Computed values

Be2F5Rb [C2] | DD-r²SCANH with spin-orbit coupling | difference between the lowest direct and fundamental band gaps (E_dir − Eg) in DD-r2SCANH 0.03 eV
AlO3Rh [R-3] | DD-r²SCANH with spin-orbit coupling | difference between the lowest direct and fundamental band gaps (E_dir − Eg) in DD-r2SCANH 0.04 eV
CsBa2Nb3O10 [P4/mmm] | DD-r²SCANH with spin-orbit coupling | difference between the lowest direct and fundamental band gaps (E_dir − Eg) in DD-r2SCANH 0.38 eV
LuO4Pa [I4_1/amd] | DD-r²SCANH with spin-orbit coupling | difference between the lowest direct and fundamental band gaps (E_dir − Eg) in DD-r2SCANH 0.21 eV
BeO4Rh2 [Fd-3m] | DD-r²SCANH with spin-orbit coupling | difference between the lowest direct and fundamental band gaps (E_dir − Eg) in DD-r2SCANH 0.20 eV
ordered Na1.5Li0.5TiO3 [C2/c] | DD-r²SCANH | difference between the lowest direct and fundamental band gaps (E_dir − Eg) in DD-r2SCANH 0.13 eV
Br4CaMg [R-3m] | DD-r²SCANH with spin-orbit coupling | difference between the lowest direct and fundamental band gaps (E_dir − Eg) in DD-r2SCANH 0.00 eV
antimony sulfobromide (SbSBr) [Pnma] | DD-r²SCANH with spin-orbit coupling | difference between the lowest direct and fundamental band gaps (E_dir − Eg) in DD-r2SCANH 0.15 eV